When a sheet of CdTeMoO6 (+3% uniaxial strain in its plane, at right angles to a shortest lattice vector) is calculated with r²SCAN, the mean distance to the nearest neighbour is 1.863 Å, the height between the outermost atoms is 7.846 Å, the shortest distance from O to its first shell of neighbours is 1.708 Å, the longest distance from O to its first shell of neighbours is 1.886 Å and the transverse strain in the plane is -2.169 %.

We ran PBE on beta1-Cu₃Al (on the lattice of Ni3Al) and found that its mean distance to the nearest neighbour is 2.456 Å and its mean distance from the Cu site to its 8 nearest neighbours is 2.456 Å.

We ran LDA on a sheet of MoWS4 and found that its mean distance to the nearest neighbour is 2.382 Å, its height between the outermost atoms is 3.117 Å, its lattice constant a is 3.122 Å, its lattice constant b is 5.408 Å and its mean distance from the S site to its 3 nearest neighbours is 2.383 Å.

When In₂AlP₂As [P3m1] (on the lattice of In2GaP2As) is calculated with r²SCAN, the mean distance to the nearest neighbour is 2.479 Å and the mean distance from the Al site to its 4 nearest neighbours is 2.443 Å.

We ran PBE on LaLuO₃ (lanthanum lutetium oxide) [P3m1] (-2.4% biaxial strain in the (0001) plane, other dimensions held) and found that its mean distance to the nearest neighbour is 2.262 Å and its longest distance from Lu to its first shell of neighbours is 2.157 Å.

When ScYN₂ [C2/m] (on the lattice of ScInN2) is calculated with PBE, the mean distance to the nearest neighbour is 2.273 Å and the mean distance from the Y site to its 6 nearest neighbours is 2.342 Å.

We ran PBEsol on Co₅Pd [P-3m1] (-2.4% uniaxial strain along [1-100], other dimensions held) and found that its mean distance to the nearest neighbour is 2.423 Å, its shortest distance from Pd to its first shell of neighbours is 2.483 Å and its longest distance from Pd to its first shell of neighbours is 2.841 Å.

When BaAl₂TiO₆ [Imm2] (on the lattice of BaAl2ZrO6) is calculated with PBE, the mean distance to the nearest neighbour is 1.953 Å and the mean distance from the Ti site to its 5 nearest neighbours is 2.013 Å.